Calculated properties

At the HSE06 level, a (11$\bar{2}$0)-oriented surface of AgCu$_{2}$Ru [P3m1, no. 156] (5.3 Å thick film) shows a net magnetic moment of 0.20 μB per atom.
At the PBEsol level, a (11$\bar{2}$0)-oriented surface of BaF$_{6}$V [R$\bar{3}$m, no. 166] (11.1 Å thick film) shows a net magnetic moment of 0.12 μB per atom.
According to WC, Heusler ErInPd$_{2}$ has a net magnetic moment of 0.65 μB per atom.
According to HSE06, a (100)-oriented surface of Co$_{5}$Ga$_{2}$Mn [I4/mmm, no. 139] (10.0 Å thick film) has a net magnetic moment of 1.53 μB per atom.
At the BEEF-vdW level, a (11$\bar{2}$0)-oriented surface of IrLiMnO$_{6}$ [P312, no. 149] (10.0 Å thick film) shows a net magnetic moment of 0.32 μB per atom.
At the PBEsol+SOC level, a (001)-cut slab of neodymium monotelluride (about 10 Å thick, with lanthanum in place of the outermost neodymium) shows a net magnetic moment of 0.63 μB per atom.
At the r²SCAN+rVV10 level, AgAuMn [I4mm, no. 107] shows a net magnetic moment of 1.39 μB per atom.
According to r2SCAN, a (001)-oriented surface of IrK$_{2}$O$_{4}$ [C2/m, no. 12] (11.6 Å thick film) has a net magnetic moment of 0.14 μB per atom.